Compound & Symmetry & System & Method & Result \\
\hline
MnFeBr$_4$ & - & atomically thin sheet, +1% uniaxial strain in its plane, at right angles to a shortest lattice vector & DFT-LDA & work function 5.6 eV \\
anatase (titanium(IV) oxide) & - & +2% uniaxial strain along [001], other dimensions held & GFN1-xTB (tight binding) & energy relative to the unstrained cell 1.506 meV/atom; uniaxial stress, positive in tension 2.351 GPa \\
SnGeSeTe & - & atomically thin sheet, -0.8% uniaxial strain in its plane, at right angles to a shortest lattice vector & rSCAN & theoretical smallest direct gap 0.842 eV \\
YGaO$_3$ & R32 & R32 order with 57% unlike pairs & DFT (PBEsol) & volume 12 Å³/atom \\